DFT results

## Ru(C6H6)⁻ formation through loss of neutral C6H6 in DEA to gaseous Ru(C6H6)2
r2SCAN-D4//ωB97X-D3(BJ) results
remark: not checked against measurements
thermodynamic threshold energy at 0 K: 1.39 eV

## SiClN(CH3)2(ads) → N(CH3)2(ads) + SiCl(ads) on TiSi(210) (Si termination, cell axes b < c < a)
rev-vdW-DF2 results
remark: not checked against measurements
reaction energy for separately adsorbed reactants and products: 0.52 eV

## gas-phase reaction InH2(SiMe3) → InH2 + SiMe3
ωB97M(2)//PBE0-D3(BJ) results
remark: not checked against measurements
bond-breaking enthalpy at 298 K: 263.7 kJ/mol

## bare molybdenum(110) versus amorphous HfO2, OH coverage 6.7 nm⁻², initial uptake of MoCl5 after the inhibitor butylphosphonic acid (100 Pa; a full layer wherever it stays), p_precursor = 10 Pa
transition-state theory on optB88-vdW//r2SCAN+rVV10 (no better than guessing on published processes) results
remark: r2SCAN+rVV10 missed its lab check on sticking probabilities; first steps on ideal surfaces, not a film's selectivity; one patch of a glass that a learned potential made; the limits are for a further step that takes 1 s or no time; this approach missed its lab check on selectivity; uptake on HfO2 may be too high
lower bound on log10 of the ratio of uptake rates, Mo(110) to HfO2, at 250 °C: -32.8
upper bound on log10 of the uptake-rate ratio, Mo(110) to HfO2, at 250 °C: 6.0